{"compound": "a free-standing (100) film of 6 cation layers cut from cubic (fluorite, Fm-3m) CeO2", "system": "with 1 × (O added as a peroxide) on each face per 29 Å² cell", "method": "r2SCAN+rVV10", "remark": "not checked against measurements", "surface stress along the cell's 5.43 Å edge (positive if tensile) [N/m]": 1.04, "surface stress perpendicular to the cell's 5.43 Å edge (positive if tensile) [N/m]": 1.04, "magnitude of the shear surface stress along the cell's 5.43 Å edge [N/m]": 3.31}